Calculations on an isolated neutral Sn–Te atom pair (lowest electronic state found, unrestricted calculation) with scalar-relativistic r²SCAN yield a net number of unpaired spins (1.5 Å apart) of 0.00, a net number of unpaired spins (1.6 Å apart) of 0.00, a net number of unpaired spins (1.8 Å apart) of 0.00, a net number of unpaired spins (2 Å apart) of 0.00, a net number of unpaired spins (2.2 Å apart) of 0.00 and a net number of unpaired spins (2.4 Å apart) of 0.00.